SnSi3Ge6 in Cm, at 2 GPa by DFT-PBEsol -> frequency of the lowest Γ-point optical mode (negative values denote imaginary frequencies) 59.24 1/cm
Tl3AsSe3 (thallium arsenic selenide) in R3m, 1.5 GPa by DFT-r2SCAN -> computed VBM–CBM gap 0.7 eV [measured: Tl3AsSe3 (R3m) at ambient pressure: band gap = 1.3 eV]
TiZrCSe in P-6m2 by BEEF-vdW -> mean atomic volume 15 Å^3/atom
delafossite CoPdO2 by DFT-r2SCAN -> frequency of the lowest Γ-point optical mode (negative values denote imaginary frequencies) 162.1 1/cm